Simulation summary

Cd$_5$HgO$_6$ (C2/m, monoclinic), Ga on the Cd site (GaCd) (site 2 of 3), 1 in 15 by r2SCAN+SOC (remark: doubtful: it includes the strain energy of another functional's geometry) -> substitution energy -1.33 eV
Ag5In (R32), Mg substituting for In, 1 in 4 by DFT (PBEsol) -> substitution energy -0.39 eV
AgSn$_5$ (Fmmm, orthorhombic), Cd on the Ag site (CdAg), 1 in 4 by PET-OMAD-S (machine-learned potential) -> substitution energy 0.21 eV
CuF$_6$K$_2$Ni (I4/mmm, tetragonal), Pb on the Cu site (PbCu), 1 in 4 by DFT (PBEsol) (remark: doubtful) -> substitution energy -0.68 eV
scandium dioxide (C2/m, monoclinic), Zr on the Sc site (ZrSc), 1 in 8 by hybrid DFT (HSE06) (remark: doubtful: it includes the strain energy of another functional's geometry) -> substitution energy 1.67 eV
VW4CN4 (P3m1), As substituting for N (site 4 of 4), 1 in 16 by DFT (r2SCAN) -> substitution energy 3.50 eV
AgO$_2$Rb (Pmmm, orthorhombic), F on the O site (FO), 1 in 16 by r2SCAN+D4 -> substitution energy -1.64 eV
NiRuSi (P3m1, trigonal), Mn on the Ni site (MnNi) (next to 3 Ni, 6 Ru and 5 Si), 1 in 12 by DFT (r2SCAN) -> substitution energy 0.10 eV